r²SCAN with hybrid band edges predicts that a-Hf0.7B0.3O1.85 on a GaN substrate (remark: a learned potential made the glass; this method failed a lab check: barrier for electrons) has a conduction-band offset ΔE_c (barrier for electrons) of 2.533 eV.
r²SCAN+rVV10 with HSE06 band edges predicts that Ag(111) on La2SiO5(−101) (X1 oxyorthosilicate structure) has an electron barrier height of 2.93 eV.
r²SCAN with HSE06 band edges gives PtSn2 on AlGaAs2(110) (remark: this method failed its lab check) an electron barrier height of 0.99 eV and a hole barrier height of 0.75 eV.
r²SCAN+rVV10 with HSE06 band edges gives a Rh(001)/diamond-structured C(001) stack an electron barrier height of 4.37 eV.
r²SCAN with HSE06 band edges predicts that the MgY/GaN(10-10) interface (remark: this method failed its lab check) has an electron barrier height of 1.09 eV and a hole barrier height of 2.06 eV.
r²SCAN with hybrid band edges predicts that a-Hf0.8Si0.2O2 on a SiGe substrate (remark: a learned potential made the glass; this method failed its lab check) has a conduction-band offset ΔE_c (barrier for electrons) of 2.363 eV and a valence-band offset ΔE_v (barrier for holes) of 3.356 eV.
r²SCAN+rVV10 with HSE06 band edges gives a RuAl(110)/Hf-terminated SrHfO3(101) stack an electron barrier height of 2.67 eV.
r²SCAN+rVV10 with HSE06 band edges predicts that VN(100) on zinc-blende BN(100) (remark: this method failed a lab check: a barrier's change between two metals on one substrate) has an electron barrier height of 4.20 eV and a hole barrier height of 1.59 eV.
r²SCAN with HSE06 band edges gives the Pd3B/AlGaN2(000-1) interface (remark: this method failed its lab check) an electron barrier height of 1.88 eV and a hole barrier height of 2.30 eV.
r²SCAN with HSE06 band edges gives the HfRh/F-terminated diamond(111) interface (remark: this method failed its lab check) an electron barrier height of 0.45 eV and a hole barrier height of 4.84 eV.
r²SCAN+rVV10 with HSE06 band edges predicts that PtSi(011) on BaO2(110) (remark: this method failed a lab check: a barrier's change between two metals on one substrate) has an electron barrier height of 1.20 eV and a hole barrier height of 2.66 eV.
r²SCAN with HSE06 band edges gives the Pt3In/ZnO(000-1) interface (remark: this method failed its lab check) an electron barrier height of 0.05 eV and a hole barrier height of 2.45 eV.